{"formula": "t-ZrO2 (P42/nmc) co-doped on the anion sublattice with 1.56% N and 1.56% Cl", "case": "supercell of Zr32O62NCl, σ_ij = 0 for all components", "xc": "r2SCAN+rVV10", "effective coordination number around Cl": 3.7, "average bond length of Cl [Å]": 2.550}